DFT results

According to RPBE//rev-vdW-DF2, the reaction Ir(hfac)* + H* → Ir* + Hhfac* on Ir(211) (Hhfac: hexafluoroacetylacetone (enol), hfac: hexafluoroacetylacetonate) (remark: this method puts whole depositions too far uphill) has a surface reaction energy ΔE, each adsorbate in its own cell of 0.43 eV.

According to ωB97M-V//ωB97X-D3(BJ), dissociative electron capture by gaseous SiOBr₂ to give SiBr₂ + O⁻ (remark: not checked against measurements) has a thermodynamic threshold (T = 0 K) of 3.88 eV.

According to r2SCAN+rVV10, Pca2₁ Hf₀.₅Zr₀.₅O₂ with 3.12% Ca on cation sites, compensated by vacancies on 1.56% of O sites ((111) film at +2% biaxial strain, one quasi-random Zr16Hf15CaO63 cell, uniform polarization reversal with the polar and spacer layers swapping roles) has an anion switching displacement relative to the cations (mean) of 0.501 angstrom and an average dynamical charge per anion along the switching path of -1.96 e.

At the PBEsol level, interfacial Ta at coincident Mo(001)/TiN(001) (one solute atom per 0.79 nm², matched at 8:9 surface cells, rotated by 45°, TiN strained by -0.7% and -0.7%) (remark: the same calculation in r2SCAN missed its lab check; an idealized interface, with no sites tried inside the TiN) shows a Rice-Wang embrittlement energy per solute atom, signed negative for embrittlers and positive for cohesion enhancers, solute ending up on the Mo fracture surface of 0.31 eV.